Relaxed structures from a DFT study of an ordered alloy with Cd on 1 of 16 Ru sites in Ru (P63/mmc); neutral Ru15Cd cell of symmetry P-6m2, in tension along [0001]

They can include metastable forms, forms that only their symmetry keeps from distorting, and reference structures, such as a clean host or a free molecule. Many lattices were held, and may come from another functional.

The crystal with its guest (Ru15Cd), relaxed in r2SCAN with the lattice free:
{"group": "P-6m2", "cell": {"a": 5.443, "c": 8.613}, "sites": [["Cd", "1e", "2/3", "1/3", 0], ["Ru", "1f", "2/3", "1/3", 0.5], ["Ru", "2h", "1/3", "2/3", 0.249], ["Ru", "3j", 0.167, 0.3341, 0], ["Ru", "3k", 0.1691, 0.3382, 0.5], ["Ru", "6n", 0.329, 0.1645, 0.2588]]}

The crystal with its guest (Ru15Cd), relaxed in r2SCAN with its tensile strain held at 1% and its other strains free:
{"group": "P-6m2", "cell": {"a": 5.429, "c": 8.7}, "sites": [["Cd", "1e", "2/3", "1/3", 0], ["Ru", "1f", "2/3", "1/3", 0.5], ["Ru", "2h", "1/3", "2/3", 0.2488], ["Ru", "3j", 0.167, 0.3339, 0], ["Ru", "3k", 0.1691, 0.3382, 0.5], ["Ru", "6n", 0.329, 0.1645, 0.2596]]}

The crystal with its guest (Ru15Cd), relaxed in r2SCAN with its tensile strain held at 2.5% and its other strains free:
{"group": "P-6m2", "cell": {"a": 5.411, "c": 8.829}, "sites": [["Cd", "1a", 0, 0, 0], ["Ru", "1b", 0, 0, 0.5], ["Ru", "2i", "2/3", "1/3", 0.2483], ["Ru", "3j", 0.5001, 0.0002, 0], ["Ru", "3k", 0.5025, 0.005, 0.5], ["Ru", "6n", 0.1687, 0.3374, 0.2609]]}

The crystal with its guest (Ru15Cd), relaxed in r2SCAN with its tensile strain held at 5% and its other strains free:
{"group": "P-6m2", "cell": {"a": 5.384, "c": 9.044}, "sites": [["Cd", "1a", 0, 0, 0], ["Ru", "1b", 0, 0, 0.5], ["Ru", "2i", "2/3", "1/3", 0.2468], ["Ru", "3j", 0.001, 0.5005, 0], ["Ru", "3k", 0.5026, 0.0052, 0.5], ["Ru", "6n", 0.1684, 0.3369, 0.2635]]}

The crystal with its guest (Ru15Cd), relaxed in r2SCAN with its tensile strain held at 7.5% and its other strains free:
{"group": "P-6m2", "cell": {"a": 5.359, "c": 9.259}, "sites": [["Cd", "1a", 0, 0, 0], ["Ru", "1b", 0, 0, 0.5], ["Ru", "2i", "2/3", "1/3", 0.241], ["Ru", "3j", 0.0026, 0.5013, 0], ["Ru", "3k", 0.5033, 0.0065, 0.5], ["Ru", "6n", 0.1682, 0.3365, 0.2676]]}

The crystal with its guest (Ru15Cd), relaxed in r2SCAN with its tensile strain held at 10% and its other strains free:
{"group": "P-6m2", "cell": {"a": 5.335, "c": 9.475}, "sites": [["Cd", "1a", 0, 0, 0], ["Ru", "1b", 0, 0, 0.5], ["Ru", "2i", "2/3", "1/3", 0.2319], ["Ru", "3j", 0.0046, 0.5023, 0], ["Ru", "3k", 0.5042, 0.0084, 0.5], ["Ru", "6n", 0.1679, 0.3358, 0.272]]}

The crystal with its guest (Ru15Cd), relaxed in r2SCAN with its tensile strain held at 12.5% and its other strains free:
{"group": "P-6m2", "cell": {"a": 5.312, "c": 9.69}, "sites": [["Cd", "1a", 0, 0, 0], ["Ru", "1b", 0, 0, 0.5], ["Ru", "2i", "2/3", "1/3", 0.2249], ["Ru", "3j", 0.0064, 0.5032, 0], ["Ru", "3k", 0.5049, 0.0098, 0.5], ["Ru", "6n", 0.1672, 0.3343, 0.2763]]}

The crystal with its guest (Ru15Cd), relaxed in r2SCAN with its tensile strain held at 17.5% and its other strains free:
{"group": "P-6m2", "cell": {"a": 5.268, "c": 10.121}, "sites": [["Cd", "1a", 0, 0, 0], ["Ru", "1b", 0, 0, 0.5], ["Ru", "2i", "2/3", "1/3", 0.2163], ["Ru", "3j", 0.0059, 0.503, 0], ["Ru", "3k", 0.5064, 0.0128, 0.5], ["Ru", "6n", 0.1663, 0.3326, 0.2848]]}

The crystal with its guest (Ru15Cd), relaxed in r2SCAN with its tensile strain held at 15% and its other strains free:
{"group": "P-6m2", "cell": {"a": 5.289, "c": 9.905}, "sites": [["Cd", "1a", 0, 0, 0], ["Ru", "1b", 0, 0, 0.5], ["Ru", "2i", "2/3", "1/3", 0.2203], ["Ru", "3j", 0.0062, 0.5031, 0], ["Ru", "3k", 0.5057, 0.0113, 0.5], ["Ru", "6n", 0.1667, 0.3335, 0.2806]]}

The crystal with its guest (Ru15Cd), relaxed in PBEsol with the lattice free:
{"group": "P-6m2", "cell": {"a": 5.415, "c": 8.582}, "sites": [["Cd", "1a", 0, 0, 0], ["Ru", "1b", 0, 0, 0.5], ["Ru", "2i", "2/3", "1/3", 0.2492], ["Ru", "3j", 0.5003, 0.0007, 0], ["Ru", "3k", 0.5022, 0.0045, 0.5], ["Ru", "6n", 0.1688, 0.3376, 0.2584]]}

The crystal with its guest (Ru15Cd), relaxed in PBEsol with its tensile strain held at 1% and its other strains free:
{"group": "P-6m2", "cell": {"a": 5.402, "c": 8.668}, "sites": [["Cd", "1a", 0, 0, 0], ["Ru", "1b", 0, 0, 0.5], ["Ru", "2i", "2/3", "1/3", 0.2492], ["Ru", "3j", 0.5003, 0.0005, 0], ["Ru", "3k", 0.5022, 0.0044, 0.5], ["Ru", "6n", 0.1687, 0.3375, 0.2591]]}

The crystal with its guest (Ru15Cd), relaxed in PBEsol with its tensile strain held at 2.5% and its other strains free:
{"group": "P-6m2", "cell": {"a": 5.384, "c": 8.797}, "sites": [["Cd", "1a", 0, 0, 0], ["Ru", "1b", 0, 0, 0.5], ["Ru", "2i", "2/3", "1/3", 0.2488], ["Ru", "3j", 0.5001, 0.0002, 0], ["Ru", "3k", 0.5022, 0.0045, 0.5], ["Ru", "6n", 0.1686, 0.3372, 0.2603]]}

The crystal with its guest (Ru15Cd), relaxed in PBEsol with its tensile strain held at 5% and its other strains free:
{"group": "P-6m2", "cell": {"a": 5.359, "c": 9.012}, "sites": [["Cd", "1a", 0, 0, 0], ["Ru", "1b", 0, 0, 0.5], ["Ru", "2i", "2/3", "1/3", 0.2478], ["Ru", "3j", 0.0008, 0.5004, 0], ["Ru", "3k", 0.5023, 0.0046, 0.5], ["Ru", "6n", 0.1684, 0.3368, 0.2627]]}

The crystal with its guest (Ru15Cd), relaxed in PBEsol with its tensile strain held at 7.5% and its other strains free:
{"group": "P-6m2", "cell": {"a": 5.334, "c": 9.226}, "sites": [["Cd", "1a", 0, 0, 0], ["Ru", "1b", 0, 0, 0.5], ["Ru", "2i", "2/3", "1/3", 0.2435], ["Ru", "3j", 0.0019, 0.5009, 0], ["Ru", "3k", 0.5027, 0.0054, 0.5], ["Ru", "6n", 0.1683, 0.3366, 0.2663]]}

The crystal with its guest (Ru15Cd), relaxed in PBEsol with its tensile strain held at 10% and its other strains free:
{"group": "P-6m2", "cell": {"a": 5.311, "c": 9.441}, "sites": [["Cd", "1a", 0, 0, 0], ["Ru", "1b", 0, 0, 0.5], ["Ru", "2i", "2/3", "1/3", 0.2351], ["Ru", "3j", 0.0033, 0.5017, 0], ["Ru", "3k", 0.5035, 0.007, 0.5], ["Ru", "6n", 0.1682, 0.3363, 0.2706]]}

The crystal with its guest (Ru15Cd), relaxed in PBEsol with its tensile strain held at 12.5% and its other strains free:
{"group": "P-6m2", "cell": {"a": 5.286, "c": 9.655}, "sites": [["Cd", "1a", 0, 0, 0], ["Ru", "1b", 0, 0, 0.5], ["Ru", "2i", "2/3", "1/3", 0.2275], ["Ru", "3j", 0.0051, 0.5025, 0], ["Ru", "3k", 0.5041, 0.0081, 0.5], ["Ru", "6n", 0.1676, 0.3352, 0.2747]]}

The crystal with its guest (Ru15Cd), relaxed in PBEsol with its tensile strain held at 17.5% and its other strains free:
{"group": "P-6m2", "cell": {"a": 5.242, "c": 10.084}, "sites": [["Cd", "1a", 0, 0, 0], ["Ru", "1b", 0, 0, 0.5], ["Ru", "2i", "2/3", "1/3", 0.2178], ["Ru", "3j", 0.0055, 0.5028, 0], ["Ru", "3k", 0.5053, 0.0106, 0.5], ["Ru", "6n", 0.1666, 0.3333, 0.2828]]}

The crystal with its guest (Ru15Cd), relaxed in PBEsol with its tensile strain held at 20% and its other strains free:
{"group": "P-6m2", "cell": {"a": 5.219, "c": 10.299}, "sites": [["Cd", "1a", 0, 0, 0], ["Ru", "1b", 0, 0, 0.5], ["Ru", "2i", "2/3", "1/3", 0.2134], ["Ru", "3j", 0.0061, 0.503, 0], ["Ru", "3k", 0.5062, 0.0124, 0.5], ["Ru", "6n", 0.1663, 0.3326, 0.2868]]}

The crystal with its guest (Ru15Cd), relaxed in PBEsol with its tensile strain held at 15% and its other strains free:
{"group": "P-6m2", "cell": {"a": 5.264, "c": 9.87}, "sites": [["Cd", "1e", "2/3", "1/3", 0], ["Ru", "1f", "2/3", "1/3", 0.5], ["Ru", "2h", "1/3", "2/3", 0.222], ["Ru", "3j", 0.164, 0.3279, 0], ["Ru", "3k", 0.1713, 0.3426, 0.5], ["Ru", "6n", 0.3325, 0.1663, 0.2787]]}

The crystal with its guest (Ru15Cd), relaxed in RPBE with the lattice free:
{"group": "P-6m2", "cell": {"a": 5.508, "c": 8.723}, "sites": [["Cd", "1e", "2/3", "1/3", 0], ["Ru", "1f", "2/3", "1/3", 0.5], ["Ru", "2h", "1/3", "2/3", 0.249], ["Ru", "3j", 0.167, 0.334, 0], ["Ru", "3k", 0.1692, 0.3384, 0.5], ["Ru", "6n", 0.3285, 0.1642, 0.2592]]}

The crystal with its guest (Ru15Cd), relaxed in RPBE with its tensile strain held at 1% and its other strains free:
{"group": "P-6m2", "cell": {"a": 5.494, "c": 8.81}, "sites": [["Cd", "1e", "2/3", "1/3", 0], ["Ru", "1f", "2/3", "1/3", 0.5], ["Ru", "2h", "1/3", "2/3", 0.2489], ["Ru", "3j", 0.1669, 0.3339, 0], ["Ru", "3k", 0.1692, 0.3385, 0.5], ["Ru", "6n", 0.3285, 0.1642, 0.2599]]}

The crystal with its guest (Ru15Cd), relaxed in RPBE with its tensile strain held at 2.5% and its other strains free:
{"group": "P-6m2", "cell": {"a": 5.476, "c": 8.941}, "sites": [["Cd", "1e", "2/3", "1/3", 0], ["Ru", "1f", "2/3", "1/3", 0.5], ["Ru", "2h", "1/3", "2/3", 0.2485], ["Ru", "3j", 0.1668, 0.3335, 0], ["Ru", "3k", 0.1693, 0.3385, 0.5], ["Ru", "6n", 0.3287, 0.1643, 0.2612]]}

The crystal with its guest (Ru15Cd), relaxed in RPBE with its tensile strain held at 5% and its other strains free:
{"group": "P-6m2", "cell": {"a": 5.45, "c": 9.159}, "sites": [["Cd", "1e", "2/3", "1/3", 0], ["Ru", "1f", "2/3", "1/3", 0.5], ["Ru", "2h", "1/3", "2/3", 0.2472], ["Ru", "3j", 0.1662, 0.3324, 0], ["Ru", "3k", 0.1693, 0.3386, 0.5], ["Ru", "6n", 0.3294, 0.1647, 0.2639]]}

The crystal with its guest (Ru15Cd), relaxed in RPBE with its tensile strain held at 7.5% and its other strains free:
{"group": "P-6m2", "cell": {"a": 5.426, "c": 9.377}, "sites": [["Cd", "1e", "2/3", "1/3", 0], ["Ru", "1f", "2/3", "1/3", 0.5], ["Ru", "2h", "1/3", "2/3", 0.2422], ["Ru", "3j", 0.1655, 0.331, 0], ["Ru", "3k", 0.1699, 0.3397, 0.5], ["Ru", "6n", 0.3296, 0.1648, 0.2678]]}

The crystal with its guest (Ru15Cd), relaxed in RPBE with its tensile strain held at 10% and its other strains free:
{"group": "P-6m2", "cell": {"a": 5.402, "c": 9.595}, "sites": [["Cd", "1e", "2/3", "1/3", 0], ["Ru", "1f", "2/3", "1/3", 0.5], ["Ru", "2h", "1/3", "2/3", 0.2332], ["Ru", "3j", 0.1646, 0.3293, 0], ["Ru", "3k", 0.1707, 0.3415, 0.5], ["Ru", "6n", 0.3301, 0.1651, 0.2723]]}

The crystal with its guest (Ru15Cd), relaxed in RPBE with its tensile strain held at 12.5% and its other strains free:
{"group": "P-6m2", "cell": {"a": 5.379, "c": 9.813}, "sites": [["Cd", "1e", "2/3", "1/3", 0], ["Ru", "1f", "2/3", "1/3", 0.5], ["Ru", "2h", "1/3", "2/3", 0.226], ["Ru", "3j", 0.1638, 0.3277, 0], ["Ru", "3k", 0.1713, 0.3427, 0.5], ["Ru", "6n", 0.3317, 0.1659, 0.2763]]}

The crystal with its guest (Ru15Cd), relaxed in RPBE with its tensile strain held at 17.5% and its other strains free:
{"group": "P-6m2", "cell": {"a": 5.335, "c": 10.249}, "sites": [["Cd", "1e", "2/3", "1/3", 0], ["Ru", "1f", "2/3", "1/3", 0.5], ["Ru", "2h", "1/3", "2/3", 0.217], ["Ru", "3j", 0.1639, 0.3277, 0], ["Ru", "3k", 0.1728, 0.3456, 0.5], ["Ru", "6n", 0.3337, 0.1669, 0.2847]]}

The crystal with its guest (Ru15Cd), relaxed in RPBE with its tensile strain held at 15% and its other strains free:
{"group": "P-6m2", "cell": {"a": 5.356, "c": 10.031}, "sites": [["Cd", "1e", "2/3", "1/3", 0], ["Ru", "1f", "2/3", "1/3", 0.5], ["Ru", "2h", "1/3", "2/3", 0.2211], ["Ru", "3j", 0.1638, 0.3277, 0], ["Ru", "3k", 0.172, 0.344, 0.5], ["Ru", "6n", 0.3329, 0.1664, 0.2806]]}
